DFT results

* nickel monosilicide (NiSi) (Pnma), Sb diffusing by the vacancy mechanism, substitutional on the Si site, paired with a Si vacancy, b < a < c setting: r²SCAN antimony Bader net charge in the minimum-energy state 0.37 e, Sb magnetic moment in the lowest-energy configuration 0 Bohr magnetons, defect-induced volume change upon relaxation, lowest-energy state 4.5 Å3, minimum Sb-Ni distance in the ground state 2.39 Å, minimum Sb-Si distance in the ground state 2.71 Å
* hydrogenated amorphous silicon carbide (a-SiC:H, 42 at.% H, Si₄₀C₄₄H₆₀ cell), reaction Si-H + CH3OH → Si-OCH3 + H2 of one molecule with one Si-H bond, one representative scissile bond of 1.49 Å, first coordination shells: 1 H and 3 C around the attacked Si, 1 Si around the leaving H: rev-vdW-DF2 on r2SCAN+rVV10 geometries (remark: the same calculation in r2SCAN+rVV10 missed its lab check on reaction energies; the glass is a bond-switching model) ΔE_rxn (vs. free molecule + empty glass, by-product removed to the gas phase, negative = favourable) -0.29 eV
* Ir(C₂H₄)₂(acac) on Ir(111) with 6.2 CH₃ nm⁻² preadsorbed, 1.61 nm² cell, acac: acetylacetonate: rev-vdW-DF2 (remark: this method missed its lab check on clean surfaces) adsorbate binding energy (negative = attractive) -0.72 eV
* 4H-SiC (P63mc), S on C's site next to interstitial N, on the hexagonal site of C, net spin 0 μB at charge +1 and 1 μB at charge 0, in a metastable form at charge 0: HSE (remark: one charge is never the lowest (negative U); from an extrapolated curve; such barriers missed their lab check, and real ones can be far lower) classical barrier to electron trapping by the defect in charge state +1, from configuration-coordinate curves 0.02 eV, electron capture barrier from Marcus theory (initial charge state +1) 0.04 eV